Computed values

[GGA-PBEsol] PbCdSSe (space group P3m1) (remark: doubtful): effective mass of electrons = 0.20 m0
[r²SCAN] MgSeO4 (space group Pmn21, #31): effective mass of electrons = 0.51 m0
[GGA-PBEsol] HgTl2PbCl4 (space group C2/m, #12): effective mass of electrons = 0.35 m0
[AM05] In2Al3As3Sb2 (space group Imm2, #44): effective mass of electrons = 0.05 m0
[r²SCAN] GeSnTeSe (space group Cm, #8): effective mass of electrons = 0.17 m0
[GGA-PBEsol] Mg2Cd2SeTe3 (space group Fmm2, #42): effective mass of electrons = 0.12 m0
[GGA-PBEsol] NaLi2V3O6 (space group Cm, #8) (remark: doubtful): effective mass of electrons = 1.27 m0
[GGA-PBEsol] RbTlTe (space group R3m, #160): effective mass of electrons = 0.36 m0
[r²SCAN] Rb2ZnCl4 (space group I4/mmm): effective mass of electrons = 0.53 m0
[HSE] CaSnSeO6 (space group P312, #149): effective mass of electrons = 0.45 m0
[r²SCAN] Ni4SnSiO8 (space group F-43m, #216): effective mass of electrons = 0.35 m0
[HISS] FrK2TaO4 (space group I-42m, #121): effective mass of electrons = 0.48 m0